a-Ga-Zn-O (cation ratio Ga:Zn = 1:1), O atom (bonded to 1 Ga and 2 Zn; 3.56 Å from the defect) at interstitial H (charge -1; as H on metal; nearest metals Zn at 1.6 Å, Ga at 2.1 Å, Ga at 2.4 Å, Zn at 3.0 Å and Zn at 3.1 Å)
functional: r2SCAN
remark: such values missed their lab check; a learned potential made the glass; usually not the lowest form at this charge
quadrupole coupling C_Q of ¹⁷O: 5.03 MHz
field-gradient asymmetry η: 0.48

a-In-Zn-O (cation ratio In:Zn = 2:1), O atom (bonded to 2 In and 2 Zn; 2.96 Å from the defect) at interstitial H (charge -1; as H on metal; nearest metals In at 1.9 Å, In at 2.0 Å, In at 2.2 Å, In at 3.0 Å and Zn at 3.3 Å)
functional: LAK on r2SCAN geometries
remark: such values missed their lab check; a learned potential made the glass; usually not the lowest form at this charge; includes a lasting rearrangement of the glass
quadrupole coupling C_Q of ¹⁷O: -2.23 MHz

a-Ga-Zn-O (cation ratio Ga:Zn = 1:5), O atom (bonded to 2 Ga and 1 Zn; 3.31 Å from the defect) at an O vacancy (charge 0; the missing O was bonded to 1 Ga and 3 Zn; nearest metals Ga at 1.6 Å, Zn at 1.7 Å, Zn at 2.6 Å, Zn at 2.8 Å and Ga at 3.2 Å)
functional: LAK on r2SCAN geometries
remark: such values missed their lab check; a learned potential made the glass; the sign means little, as η is near 1
quadrupole coupling C_Q of ¹⁷O: -4.72 MHz

amorphous mixed oxide of indium, gallium and zinc in the atomic proportions 2:1:2, O atom (bonded to 2 Ga and 2 Zn; 3.10 Å from the defect) at an O vacancy (charge 0; the missing O was bonded to 2 In and 1 Zn; nearest metals In at 1.7 Å, In at 1.9 Å, Zn at 2.0 Å, Zn at 2.9 Å and Ga at 3.6 Å)
functional: LAK on r2SCAN geometries
remark: such values missed their lab check; a learned potential made the glass
quadrupole coupling C_Q of ¹⁷O: -2.12 MHz

amorphous In-Ga oxide (In:Ga = 1:1), O atom (bonded to 2 In and 1 Ga; 3.95 Å from the defect) at interstitial H (charge -1; as H on metal; nearest metals Ga at 1.5 Å, In at 2.0 Å, In at 2.8 Å, Ga at 3.1 Å and In at 3.5 Å)
functional: r2SCAN
remark: such values missed their lab check; a learned potential made the glass; usually not the lowest form at this charge
quadrupole coupling C_Q of ¹⁷O: -4.51 MHz
field-gradient asymmetry η: 0.68

a-In-Ga-O (cation ratio In:Ga = 1:2), O atom (bonded to 2 In and 1 Ga at 1.89 to 2.10 Å), defect-free, melt-quenched sample 5
functional: r2SCAN
remark: such values missed their lab check; a learned potential made the glass
quadrupole coupling C_Q of ¹⁷O: 4.99 MHz
field-gradient asymmetry η: 0.54

amorphous mixed oxide of indium, gallium and zinc in the atomic proportions 3:2:1, O atom (bonded to 2 In and 2 Zn; 3.81 Å from the defect) at an O vacancy (charge +2; the missing O was bonded to 2 In, 1 Ga and 1 Zn; nearest metals In at 2.4 Å, In at 2.5 Å, Ga at 2.6 Å, Zn at 2.9 Å and Zn at 3.0 Å)
functional: HSE06 on r2SCAN geometries
remark: such values missed their lab check; a learned potential made the glass
quadrupole coupling C_Q of ¹⁷O: 2.39 MHz

a-In-Ga-O (cation ratio In:Ga = 1:5), O atom (bonded to 1 In and 2 Ga; 2.86 Å from the defect) at an O vacancy (charge 0; the missing O was bonded to 3 Ga; nearest metals Ga at 1.9 Å, Ga at 2.2 Å, Ga at 2.4 Å, Ga at 2.6 Å and Ga at 3.9 Å)
functional: HSE06 on r2SCAN geometries
remark: such values missed their lab check; a learned potential made the glass; the sign means little, as η is near 1
quadrupole coupling C_Q of ¹⁷O: 5.98 MHz

a-In-Zn-O (cation ratio In:Zn = 5:1), O atom (bonded to 4 In; 2.81 Å from the defect) at interstitial H (charge -1; as H on metal; nearest metals In at 1.8 Å, In at 2.3 Å, In at 2.4 Å, In at 3.6 Å and In at 3.7 Å)
functional: r2SCAN
remark: such values missed their lab check; a learned potential made the glass; usually not the lowest form at this charge; includes a lasting rearrangement of the glass
quadrupole coupling C_Q of ¹⁷O: 1.84 MHz
field-gradient asymmetry η: 0.89

amorphous In-Ga-Zn oxide (In:Ga:Zn = 4:1:1), O atom (bonded to 3 In; 2.83 Å from the defect) at an O vacancy (charge +2; the missing O was bonded to 2 In and 1 Ga; nearest metals In at 2.5 Å, Ga at 2.6 Å, In at 2.6 Å, In at 3.2 Å and In at 3.5 Å)
functional: LAK on r2SCAN geometries
remark: such values missed their lab check; a learned potential made the glass
quadrupole coupling C_Q of ¹⁷O: 4.18 MHz

a-Ga-Zn-O (cation ratio Ga:Zn = 2:1), O atom (bonded to 2 Ga and 1 Zn at 1.79 to 1.90 Å), defect-free, melt-quenched sample 4
functional: HSE06 on r2SCAN geometries
remark: such values missed their lab check; a learned potential made the glass
quadrupole coupling C_Q of ¹⁷O: 5.72 MHz

a-In-Zn-O (cation ratio In:Zn = 1:3), O atom (bonded to 3 In and 1 Zn; to 2 In and 2 Zn without the defect; 3.17 Å from the defect) at an O vacancy (charge +2; the missing O was bonded to 3 In and 1 Zn; nearest metals In at 2.0 Å, Zn at 2.3 Å, In at 2.4 Å, In at 2.7 Å and In at 3.5 Å)
functional: r2SCAN
remark: such values missed their lab check; a learned potential made the glass; includes a lasting rearrangement of the glass; the sign means little, as η is near 1
quadrupole coupling C_Q of ¹⁷O: -3.09 MHz
field-gradient asymmetry η: 0.96

amorphous mixed oxide of indium, gallium and zinc in the atomic proportions 1:3:2, O atom (bonded to 2 Ga and 1 Zn; 2.87 Å from the defect) at an O vacancy with one H 2.6 Å away (charge -1; as H on metal; the missing O was bonded to 1 Ga and 3 Zn; the metals nearest to the vacant site are Ga at 1.5 Å, Zn at 1.7 Å, Zn at 1.8 Å, Zn at 3.0 Å and Ga at 3.3 Å)
functional: LAK on r2SCAN geometries
remark: such values missed their lab check; a learned potential made the glass; metals trap two of the electrons, and in HSE06 such forms are almost never as stable as charge +1
quadrupole coupling C_Q of ¹⁷O: -3.83 MHz

amorphous mixed oxide of indium, gallium and zinc in the atomic proportions 10:1:1, O atom (bonded to 1 In, 1 Ga and 1 Zn; 3.98 Å from the defect) at an O vacancy (charge +2; the missing O was bonded to 3 In and 1 Zn; nearest metals In at 2.0 Å, Zn at 2.2 Å, In at 2.2 Å, In at 2.9 Å and Zn at 3.1 Å)
functional: r2SCAN
remark: such values missed their lab check; a learned potential made the glass; includes a lasting rearrangement of the glass
quadrupole coupling C_Q of ¹⁷O: 4.62 MHz
field-gradient asymmetry η: 0.49

amorphous mixed oxide of indium, gallium and zinc in the atomic proportions 2:3:1, O atom (bonded to 1 In, 1 Ga and 2 Zn; 2.94 Å from the defect) at an O vacancy holding one H (charge -1; as H on metal; the missing O was bonded to 1 In, 2 Ga and 1 Zn; nearest metals In at 1.6 Å, Ga at 2.0 Å, Ga at 2.1 Å, Zn at 2.7 Å and Ga at 3.5 Å)
functional: HSE06 on r2SCAN geometries
remark: such values missed their lab check; a learned potential made the glass; it may ionize in a larger cell; metals trap two of the electrons, and in HSE06 such forms are almost never as stable as charge +1
quadrupole coupling C_Q of ¹⁷O: -1.04 MHz

amorphous Ga2O3, O atom (bonded to 3 Ga; 2.69 Å from the defect) at interstitial H (charge -1; as H on metal; nearest metals Ga at 1.5 Å, Ga at 2.5 Å, Ga at 2.8 Å, Ga at 3.2 Å and Ga at 3.4 Å)
functional: LAK on r2SCAN geometries
remark: such values missed their lab check; a learned potential made the glass; usually not the lowest form at this charge
quadrupole coupling C_Q of ¹⁷O: 4.84 MHz

amorphous In-Zn oxide (In:Zn = 1:1), O atom (bonded to 2 In and 2 Zn at 1.90 to 2.19 Å), defect-free, quenched sample 5
functional: r2SCAN
remark: such values missed their lab check; a learned potential made the glass
quadrupole coupling C_Q of ¹⁷O: 1.71 MHz
field-gradient asymmetry η: 0.65

a-In-Zn-O (cation ratio In:Zn = 1:5), O atom (bonded to 4 Zn; 3.66 Å from the defect) at an O vacancy (charge 0; the missing O was bonded to 1 In and 3 Zn; nearest metals Zn at 1.7 Å, Zn at 1.9 Å, Zn at 2.0 Å, In at 2.6 Å and Zn at 3.1 Å)
functional: r2SCAN
remark: such values missed their lab check; a learned potential made the glass; it may ionize in a larger cell; the sign means little, as η is near 1
quadrupole coupling C_Q of ¹⁷O: 2.75 MHz
field-gradient asymmetry η: 0.95

amorphous In-Ga-Zn oxide (In:Ga:Zn = 1:3:6), O atom (bonded to 4 Zn; to 1 In and 4 Zn without the defect; 3.51 Å from the defect) at interstitial H (charge -1; as a hydroxyl; nearest metals Zn at 2.3 Å, Zn at 2.4 Å, Ga at 2.6 Å, Zn at 2.6 Å and In at 3.0 Å)
functional: LAK on r2SCAN geometries
remark: such values missed their lab check; a learned potential made the glass; metals trap two of the electrons, and in HSE06 such forms are almost never as stable as charge +1; includes a lasting rearrangement of the glass; the sign means little, as η is near 1
quadrupole coupling C_Q of ¹⁷O: -1.22 MHz

amorphous InGaZnO4 of low density (4.75 g/cm³), O atom (bonded to 1 Ga and 2 Zn; 2.50 Å from the defect) at an O vacancy (charge +2; the missing O was bonded to 1 In and 3 Zn; nearest metals Zn at 2.0 Å, Zn at 2.5 Å, In at 2.5 Å, Zn at 2.9 Å and Zn at 3.2 Å)
functional: r2SCAN
remark: such values missed their lab check; a learned potential made the glass
quadrupole coupling C_Q of ¹⁷O: 4.50 MHz
field-gradient asymmetry η: 0.83

amorphous mixed oxide of indium, gallium and zinc in the atomic proportions 2:1:1, O atom (bonded to 1 In, 1 Ga and 1 Zn; 3.94 Å from the defect) at an O vacancy (charge +2; the missing O was bonded to 1 In and 2 Ga; nearest metals Ga at 1.7 Å, Ga at 2.2 Å, In at 2.3 Å, Zn at 3.1 Å and In at 3.3 Å)
functional: LAK on r2SCAN geometries
remark: such values missed their lab check; a learned potential made the glass; includes a lasting rearrangement of the glass
quadrupole coupling C_Q of ¹⁷O: 5.52 MHz

amorphous In-Ga-Zn oxide (In:Ga:Zn = 3:1:2), O atom (bonded to 3 In and 1 Zn; 3.16 Å from the defect) at an O vacancy holding two H (charge 0; as two H on metals; the missing O was bonded to 4 In; nearest metals In at 2.1 Å, In at 2.2 Å, In at 2.5 Å, In at 2.5 Å and Ga at 3.6 Å)
functional: r2SCAN
remark: such values missed their lab check; a learned potential made the glass
quadrupole coupling C_Q of ¹⁷O: -2.31 MHz
field-gradient asymmetry η: 0.77

a-Ga-Zn-O (cation ratio Ga:Zn = 5:1), O atom (bonded to 2 Ga and 1 Zn at 1.80 to 1.92 Å), defect-free, melt-quenched sample 3
functional: r2SCAN
remark: such values missed their lab check; a learned potential made the glass
quadrupole coupling C_Q of ¹⁷O: 5.32 MHz
field-gradient asymmetry η: 0.28

a-In-Ga-O (cation ratio In:Ga = 2:1), O atom (bonded to 1 In and 2 Ga; 3.69 Å from the defect) at interstitial H (charge -1; as a hydroxyl; nearest metals In at 2.6 Å, In at 2.8 Å, In at 2.8 Å, In at 2.8 Å and Ga at 2.8 Å)
functional: LAK on r2SCAN geometries
remark: such values missed their lab check; a learned potential made the glass; metals trap two of the electrons, and in HSE06 such forms are almost never as stable as charge +1; includes a lasting rearrangement of the glass
quadrupole coupling C_Q of ¹⁷O: 5.43 MHz

amorphous mixed oxide of indium, gallium and zinc in the atomic proportions 5:1:3, O atom (bonded to 1 Ga and 3 Zn; 3.43 Å from the defect) at interstitial H (charge -1; as a hydroxyl; nearest metals Zn at 2.6 Å, In at 2.6 Å, Ga at 2.6 Å, Zn at 2.6 Å and Ga at 2.7 Å)
functional: HSE06 on r2SCAN geometries
remark: such values missed their lab check; a learned potential made the glass; it may ionize in a larger cell; metals trap two of the electrons, and in HSE06 such forms are almost never as stable as charge +1; includes a lasting rearrangement of the glass
quadrupole coupling C_Q of ¹⁷O: 3.16 MHz

amorphous mixed oxide of indium, gallium and zinc in the atomic proportions 1:4:1, O atom (bonded to 1 In and 2 Ga at 1.81 to 2.20 Å), defect-free, melt-quenched sample 4
functional: r2SCAN
remark: such values missed their lab check; a learned potential made the glass; the sign means little, as η is near 1
quadrupole coupling C_Q of ¹⁷O: -4.79 MHz
field-gradient asymmetry η: 0.97

a-In-Zn-O (cation ratio In:Zn = 1:2), O atom (bonded to 1 In and 3 Zn; 3.42 Å from the defect) at an O vacancy holding one H (charge +1; as H on metal; the missing O was bonded to 2 In and 2 Zn; nearest metals Zn at 1.9 Å, In at 2.3 Å, Zn at 2.6 Å, In at 2.7 Å and Zn at 3.1 Å)
functional: HSE06 on r2SCAN geometries
remark: such values missed their lab check; a learned potential made the glass
quadrupole coupling C_Q of ¹⁷O: -1.11 MHz

a-Ga-Zn-O (cation ratio Ga:Zn = 1:2), O atom (bonded to 3 Ga at 1.85 to 1.89 Å), defect-free, melt-quenched sample 4
functional: HSE06 on r2SCAN geometries
remark: such values missed their lab check; a learned potential made the glass
quadrupole coupling C_Q of ¹⁷O: 6.04 MHz